First-principles data

formula  space group  system  method  remark  result
In<sub>4</sub>Ga<sub>4</sub>As<sub>7</sub>Sb  Pm, No. 6  -  r²SCAN+D4  -  calculated occupied-unoccupied gap 0.000 eV
InGa<sub>5</sub>S<sub>6</sub>  P3m1, No. 156  Sn<sub>In</sub> defect, 1 in every 4 substituted  DSH  -  calculated occupied-unoccupied gap 0.000 eV
Pb<sub>3</sub>SnSe<sub>3</sub>Te  P4mm, No. 99  Pb<sub>Te</sub>[0] defect, 32-atom supercell  LDA  -  calculated occupied-unoccupied gap 0.000 eV
AgSn2As3  Cc  -  LDA  -  calculated occupied-unoccupied gap 0.000 eV
high-pressure Ama2 lithium tetrahydridoborate  -  V<sub>Li</sub>[0] defect, 48-atom supercell  HSE06  -  calculated occupied-unoccupied gap 0.000 eV; largest on-site spin moment 0.079 Bohr magnetons
Cu<sub>3</sub>Nb<sub>2</sub>O<sub>8</sub>  P-1, No. 2  N<sub>O</sub> defect (site 4 of 4), 1 in every 16 substituted  HSE06  not the ground state  calculated occupied-unoccupied gap 1.544 eV; cell spin magnetic moment 5 Bohr magnetons; largest on-site spin moment 0.740 Bohr magnetons
Ga<sub>4</sub>Al<sub>3</sub>P<sub>3</sub>Sb<sub>4</sub>  Cm, No. 8  Ge<sub>P</sub> defect (site 1 of 3), 1 in every 9 substituted  r²SCAN  -  calculated occupied-unoccupied gap 0.000 eV
cadmium tin diarsenide (CdSnAs<sub>2</sub>)  P-4m2, No. 115  Bi<sub>As</sub> defect, 1 in every 16 substituted  PBEsol  -  calculated occupied-unoccupied gap 0.000 eV
Ag<sub>2</sub>SnSe<sub>3</sub>  Fdd2, No. 43  V<sub>Ag</sub>[0] defect (site 2 of 3), 24-atom supercell  PBEsol  -  calculated occupied-unoccupied gap 0.000 eV
SrMg<sub>2</sub>H<sub>6</sub>  P-31m, No. 162  Au<sub>Mg</sub> defect, 1 in every 6 substituted  CAM-B3LYP  -  calculated occupied-unoccupied gap 3.699 eV; cell spin magnetic moment 1 Bohr magnetons; largest on-site spin moment 0.295 Bohr magnetons
B20 CoSi  P213  Mo substituting for Co, 1 in 16  OFR2  -  calculated occupied-unoccupied gap 0.000 eV
ilmenite-type MgGeO3  R-3  Co substituting for Mg, 1 in 8  BLYP  -  calculated occupied-unoccupied gap 0.555 eV